Simulation summary

Ti6GaBSb (P-6), neutral H interstitial, 27-atom cell, from the pure elements by DFT-PBE -> E_form -0.66 eV
SnGe2SiO8 (Cmm2), neutral Sn-on-Ge antisite (site 1 of 2), 24-atom cell, from the pure elements by DFT (LDA) (remark: doubtful: it includes the strain energy of another functional's geometry) -> E_form 0.29 eV
CuAu-ordered Ga₂AsSb, neutral Sb vacancy, supercell size: 32 atoms, reference: pure elements by MACE-MPA-0 (machine-learned potential) -> E_form 1.91 eV
diaboleite (H₄Pb₂CuO₄Cl₂), neutral O vacancy, supercell size: 26 atoms, reference: pure elements by DFT-PBEsol (remark: doubtful) -> E_form 3.37 eV
Bi₂Sb₂SeSTe₄, neutral Te vacancy (site 2 of 4) in a sheet, supercell size: 20 atoms, reference: pure elements by DFT-PBE -> E_form 1.69 eV
Ga₄TeSe₂S (P3m1), neutral Se on the S site, supercell size: 32 atoms, reference: pure elements by RPBE (remark: doubtful: it includes the strain energy of another functional's geometry) -> E_form 0.13 eV
cadmium telluride (P3m1), neutral Cd vacancy, supercell of 36 atoms, under cadmium-rich conditions by DFT-PBE (remark: doubtful: it includes the strain energy of another functional's geometry) -> E_form 1.90 eV
ZrTaC2 (R-3m), neutral Ta vacancy, 28-atom cell, from the pure elements by SevenNet-0 (machine-learned potential) -> E_form 5.33 eV
InBP₂ (P3m1), neutral B on the P site (3-fold site), supercell size: 36 atoms, reference: pure elements by DFT-PBEsol -> E_form 1.46 eV
Al₂InSb₃ (P3m1), neutral In on the Sb site (next to 1 Al and 3 In), supercell size: 24 atoms, reference: pure elements by MACE-MPA-0 (machine-learned potential) -> E_form 1.11 eV
AlGa₅As₄Sb₂ (P1), neutral Ga vacancy (site 4 of 5), supercell size: 24 atoms, reference: pure elements by DFT (r2SCAN) (remark: doubtful) -> E_form 3.33 eV
Ge₆Si₅C (P3m1), neutral Ge on the Si site (site 5 of 5), supercell size: 36 atoms, reference: pure elements by PET-OMAD-S (machine-learned potential) -> E_form 0.04 eV
TaSi₃C₄ (P3m1), neutral C vacancy (site 1 of 4), supercell size: 32 atoms, reference: pure elements by PET-OMat-S (machine-learned potential) -> E_form 0.67 eV
Al₅GaP₃As₃ (P3m1), neutral P self-interstitial, supercell size: 48 atoms, reference: pure elements by SevenNet-0+D3(BJ) (machine-learned potential) -> E_form 2.18 eV
Sr₂Li₂CTe (Pmn2₁), neutral Te self-interstitial, supercell size: 24 atoms, reference: pure elements by DFT (r2SCAN) (remark: doubtful: it includes the strain energy of another functional's geometry) -> E_form -0.64 eV
Al₆Pt₆W (Cm), neutral Al vacancy (site 4 of 4), supercell size: 26 atoms, reference: pure elements by DFT-PBEsol -> E_form 2.49 eV
In₄TeSeS₂ (P3m1), neutral In vacancy (site 1 of 4), supercell size: 32 atoms, reference: pure elements by vdW-DF-C09 (remark: doubtful: it includes the strain energy of another functional's geometry) -> E_form 1.25 eV
Ag4Br3Cl (Pm-3m), neutral Cl interstitial, 32-atom cell, from the pure elements by DFT (r2SCAN) -> E_form 0.67 eV
MoWSe₄ (P-6m2), neutral Mo vacancy, supercell size: 24 atoms, reference: pure elements by optB86b-vdW (remark: doubtful: it includes the strain energy of another functional's geometry) -> E_form 5.04 eV
face-centered cubic palladium, neutral Pd self-interstitial, supercell size: 27 atoms, reference: pure elements by PET-OMat-S (machine-learned potential) -> E_form 5.29 eV
IrSnO₄ (I4₁md), neutral O self-interstitial, supercell size: 24 atoms, reference: pure elements by DFT-PBE (remark: doubtful: it includes the strain energy of another functional's geometry) -> E_form 3.03 eV
lithium hexafluoroferrate (P-31m), neutral Li vacancy (site 1 of 2), supercell size: 30 atoms, reference: pure elements by DFT (LDA) -> E_form 5.29 eV
HfSiC₂ (P6₃mc), neutral Si on the C site (next to 1 Hf and 3 Si), (0001) biaxial strain ε = +0.8% (indexed on the ordered crystal's axes), 32 atoms per cell, elemental reference states by SevenNet-l3i5 (machine-learned potential) -> E_form -1.01 eV
SnGeSi6 (P-42m), neutral Ge vacancy, 32-atom cell, from the pure elements by PET-MAD-S 1.6 (machine-learned potential) -> E_form 2.94 eV